First-principles data

r²SCAN predicts that Tl3In3Se2S4 (C2/m) has a bulk modulus of 51 GPa.
r2SCAN+rVV10 gives Ag3NaSe6Ti2 (P31m) a bulk modulus of 67 GPa.
r²SCAN predicts that Al2BeGeN4 (I-42m) has a bulk modulus of 206 GPa.
GGA-PBEsol gives AlO4Ti2 (Fd-3m) a bulk modulus of 222 GPa.